First-principles data

When LiAgGaAlS4 [I-4] is calculated with hybrid DFT (HSE06), the calculated band gap is 3.55 eV.